First-principles data

[r2SCAN] B1 yttrium antimonide: K0 = 64 GPa; vs measured: bulk modulus 58 GPa
[r2SCAN] tetragonal LiMgZr intermetallic (P4/nmm, #129): width of the photon-energy range with indefinite permittivity = 0.00 eV, chroma C* = 8, lightness in CIE L*a*b* colour space = 83.2, colour coordinate a* = 1, b* color value (+ yellow, − blue) = 8, lowest principal plasma energy = 2.73 eV